crystal, symmetry, method, lowest optical-branch frequency at the BZ center (negative for an imaginary mode) [cm^-1]
Ga3Al2As4Sb, Imm2, r2SCAN, 56.69